Bi1 Li1 O3 (space group R-3, rhombohedral) was studied in PBEsol, where its volume per atom equals 12.5 A^3/atom.
Within LDA, a sheet of 4H-CdI2 (3 layers) is found to have a cleaving energy of 0.13 J m-2.
A neutral aluminum vacancy (V(Al)) (site 4 of 4) in Al8 Cu3 Rh1 (space group C2, monoclinic) (36-atom cell) was studied in WC, where its electronic DOS in a window of about ±0.4 eV centered on the Fermi energy equals 0.377 states/eV per atom.
Within PBE, K1 Mo3 S3(0001) surface (space group P63/m, hexagonal) (8.8 Å film) is found to have a conduction band minimum below the vacuum level of 4.17 eV.
Within PBEsol, N1 Nb1 Ta1(11-20) surface (space group P3m1, trigonal) (7.7 Å film) is found to have a ⟨dNN⟩ of 2.083 angstrom, a film thickness (nucleus to nucleus) of 6.183 angstrom and a shortest interatomic contact of 2.008 angstrom.
N5 Sc3 Y2(100) surface (space group C2/m, monoclinic) (9.5 Å film) was studied in LDA (remark: doubtful: the gap is so narrow that the bands may be crossed or inverted), where its computed min. direct gap equals 0.196 eV.
Within PBEsol+D3, a substitutional lead impurity at the aluminum site (Pb(Al)) (site 3 of 4) in kyanite (Al2SiO5) (1 in 8) (remark: doubtful) is found to have a net spin magnetization integrated over the cell of 0.500 Bohr magnetons and a largest single-site spin moment (m_max) of 0.144 Bohr magnetons.
Within PET-MAD-S 1.6 (machine-learned potential), ordered Sc0.5Al0.5N(001) surface (space group I41/amd, tetragonal) (8.4 Å film) is found to have a surface energy per unit area of 1.70 J m-2.
Within PET-OMat-S (machine-learned potential), Al1 In1 O3(11-20) surface (space group R3c, rhombohedral) (10.3 Å film) is found to have a surface energy per unit area of 1.18 J m-2.
ordered In0.5Al0.5Sb0.5As0.5(11-20) surface (space group P3m1, trigonal) (15.3 Å film) was studied in PBE, where its surface energy per unit area equals 0.42 J m-2.
Within LDA, S2 Sc2 Se1(100) surface (space group I-4m2, tetragonal) (7.5 Å film) is found to have a surface energy per unit area of 0.58 J m-2.
Within PET-OMat-S (machine-learned potential), ordered Sn0.5Ge0.5Se0.5Te0.5 (space group Cm, monoclinic) is found to have a frequency of the lowest Γ-point optical mode (negative values denote imaginary frequencies) of 37.31 cm⁻¹.
Within HSE06@PBE, the (010) surface of Ge3SSeTe (space group Cm) (10.0 Å film) is found to have a computed bandgap of 1.10 eV.
CoNiSi4 (space group C2/m) was studied in r2SCAN, where its electronic DOS in a window of about ±0.4 eV centered on the Fermi energy equals 0.185 states/eV per atom.
Within PBE, Al1 Ga2 Sb3(11-20) surface (space group P3m1, trigonal) (6.6 Å film) is found to have an ionization energy of 4.69 eV.
Within LDA, the (10-10) surface of Ta2NbC3 (space group P-3m1) (8.2 Å film) is found to have an electronic DOS in a window of about ±0.2 eV centered on the Fermi energy of 0.354 states/eV per atom.